{"formula": "AlN(10-10) surface with each top-layer Al capped by one NH2 and each top-layer N by one H", "case": "band of the symmetric N-H stretch of weakly hydrogen-bonded NH2 bonded to Al (2 modes per cell) at the reacting site before the step N-H* + N-Hf(NH2)3* → (N)2Hf(NH2)2* + NH3 (earlier: HfCl4 binds at N-H and loses Cl as HCl, then NH3 replaces the grafted group's Cl with NH2, releasing HCl (three times)), 0.9 nm² supercell", "xc": "rev-vdW-DF2", "remark": "not checked against measurements", "infrared intensity (per cell, field normal to the surface) [km/mol]": 14}
{"formula": "fully passivated Si(100)-2×1 with one OH on each dimer atom along one side of the row and one H on each along the other", "case": "band of the Si-O stretch of O bonded to Mo and Si (mixed with the symmetric Mo-O stretch of O bonded to Mo and Si; the higher in wavenumber of 2 such; one mode per cell) at the reacting site after the step O-H* + O-MoO2Cl* → (O)2MoO2* + HCl (earlier: MoO2Cl2 binds at O-H and loses Cl as HCl), 1.2 nm² supercell", "xc": "r²SCAN+rVV10", "remark": "not checked against measurements; the product may have lower forms", "infrared intensity (per cell, field normal to the surface) [km/mol]": 110}
{"formula": "pristine W(110) slab", "case": "band of the C-H stretch of CH bonded to two C and W (the highest in wavenumber of 3 such; 2 modes per cell) at the reacting site after the step aniline → NHPh* + H* (aniline dissociates at a bond to H), 1.1 nm² supercell", "xc": "PBEsol", "remark": "not checked against measurements; the product may have lower forms", "infrared intensity (per cell, field normal to the surface) [km/mol]": 0.4}
{"formula": "hydroxylated wurtzite ZnO(0001), with 5.6 bridging OH per nm²", "case": "band of the O-H stretch of OH bonded to three Zn (3 modes per cell) at the reacting site before the step O-H* + HfCl4 → O-HfCl3* + HCl, 1.1 nm² cell", "xc": "rev-vdW-DF2", "remark": "not checked against measurements; the slab has an unscreened polarization field", "infrared intensity (per cell, field normal to the surface) [km/mol]": 2.5}
{"formula": "hydroxylated α-Al2O3(0001) (15.3 bridging OH/nm²)", "case": "band of the antisymmetric C-H stretch of CH3 bonded to Al (4 modes per cell) at the reacting site after the step O-SiMe3* + AlMe3 → O-AlMe2* + SiMe4 (earlier: SiMe3(NMe2) binds at O-H and loses NMe2 as HNMe2), 1.4 nm² supercell", "xc": "PBEsol", "remark": "not checked against measurements; the product may have lower forms; rough, from few k-points", "infrared intensity (per cell, summed over both in-plane directions) [km/mol]": 44}
{"formula": "uncovered GaN(10-10)", "case": "band of the antisymmetric C-H stretch of CH3 bonded to Si (the 3rd highest in wavenumber of 3 such; 2 modes per cell) at the reacting site after the step SiMe3(NMe2) → SiMe3* + NMe2*, 1.0 nm² supercell", "xc": "PBEsol", "remark": "not checked against measurements; the product may have lower forms", "infrared intensity (per cell, field normal to the surface) [km/mol]": 2.4}
{"formula": "β-Si3N4(0001) with 6.0 NH2 and 6.0 NH per nm²", "case": "band of the bend of CH bonded to two C (the 3rd highest in wavenumber of 9 such; 2 modes per cell) at the reacting site after the step N-H* + SiPh(OMe)3 → N-SiPh(OMe)2* + MeOH, 1.5 nm² cell", "xc": "r²SCAN+rVV10", "remark": "not checked against measurements; the product may have lower forms", "infrared intensity (per cell, field normal to the surface) [km/mol]": 1.5}
{"formula": "α-cristobalite SiO2(101) with a single-silanol density of 4.9 nm⁻²", "case": "band of the bend of CH bonded to two C and Ru (mixed with the C-C stretch of CH bonded to two C and Ru; the 4th highest in wavenumber of 5 such; 2 modes per cell) at the reacting site before the step O-Ru(C5H5)* + HCOOH → O-Ru(O2CH)* + CpH (earlier: RuCp2 binds at O-H and loses Cp as CpH), 1.6 nm² supercell", "xc": "r²SCAN+rVV10", "remark": "not checked against measurements", "infrared intensity (per cell, field normal to the surface) [km/mol]": 0.8}